Calculated properties

pristine GaN(10-10), ordered monolayer of the thiol C6H6S (R-SH → RS* + H*, R = phenyl, H* on a surface anion), 4.06 molecules per nm², 2 per cell
functional: r²SCAN+rVV10 on rev-vdW-DF2 geometries
remark: not checked against measurements
grafting energy per molecule from the vapour onto the ungrafted surface (favourable when negative): -3.17 eV